HSE06 hybrid DFT run on Mo2Te2SeS, freestanding sheet finished: mixing energy relative to isostructural Mo2SeS3 and Mo2Te3Se sheets = 4.636 meV/atom
PET-OMat-S (machine-learned potential) run on Mo4Te5Se2S, freestanding sheet finished: mixing energy relative to isostructural Mo2SeS3 and Mo2Te3Se sheets = 1.758 meV/atom